Compound & Symmetry & System & Theory & Remark & Result \\
\hline
Ru & P63/mmc & Be on Ru's site at the top of the slip by 1/3[-12-10] on (10-10) & RPBE on r²SCAN geometries & not checked against measurements & E_seg at the site nearest the fault plane, negative for binding -0.165 eV; E_seg at the most stable site near the fault, negative for binding -0.541 eV \\
isolated slab with 4 metal-atom layers built from bulk ferroelectric Pca21 HfO2 in the (011) orientation & - & polar axis c, with 1 × (OH⁻ added on the positive face and H⁺ added on the negative face) per 37 Å² cell & r²SCAN on r²SCAN+rVV10 geometries & not checked against measurements; sensitive to the arrangement of H & vacuum level difference between the polar faces (positive minus negative) 1.18 eV \\